Simulation summary

Formula, System, Method, Remark, Result
Al(CH3)3 adsorbed on Al-terminated γ-TiAl(110) precovered with 8.8 Cl per nm², 1.37 nm² cell, rev-vdW-DF2, the surface itself rearranges; the layer rearranges into a lower form than its reference; an adsorbed state may be short-lived; the layer has a lower arrangement that the search missed; the search may have missed a lower arrangement of the layer; may include a further rebuilding of the surface; the layer is metastable, shortest C–Al bond length between adsorbate and surface 2.10 angstrom; max. Al-C bond length (adsorbate) 2.25 angstrom
"CH2C(C)CH2 adsorbate on D0₂₃-type ZrAl3(110), Al termination", -, rev-vdW-DF2, -, shortest C–Al bond length between adsorbate and surface 1.99 angstrom; shortest C–Zr bond length between adsorbate and surface 2.41 angstrom; length of the longest C-C bond within the adsorbed species 1.48 angstrom; C–H bond length in the adsorbate 1.10 angstrom
CH3CCH3* on Al-terminated Ni2Al3(10-11), -, rev-vdW-DF2, -, shortest C–Al bond length between adsorbate and surface 2.06 angstrom; C–H bond length in the adsorbate 1.11 angstrom; internal C-C bond length of the adsorbate 1.53 angstrom
cyclo[CH2CH2CH2CHCH2CH2CHCH] adsorbate on the Al/Cu-terminated (001) surface of CuAl in its η2 phase (axis setting b < c < a), -, rev-vdW-DF2, -, shortest C–Al bond length between adsorbate and surface 2.04 angstrom; length of the longest C-C bond within the adsorbed species 1.55 angstrom
CH3NC(CH2)NCH2 on the θ-CuAl2(101) surface terminated by Al and Cu, -, rev-vdW-DF2, -, shortest C–Al bond length between adsorbate and surface 2.05 angstrom; shortest N–Al bond length between adsorbate and surface 1.92 angstrom; shortest N–Cu bond length between adsorbate and surface 2.03 angstrom; max. C-N bond length (adsorbate) 1.49 angstrom; internal C-C bond length of the adsorbate 1.43 angstrom